DFT results

Crystal & Symmetry & Case & Method & Perpendicular strain ε$_{⊥}$ along the (0001) normal [%] \\
\hline
rhombohedral PtNi$_{3}$O$_{6}$ & R3 & +1% biaxial strain in the (0001) plane & r2SCAN & -1.058 \\